crystal	symmetry	case	theory	volume [Å³/atom]
PbAgCoFe	F-43m	at 12 GPa	DFT-PBE	15.2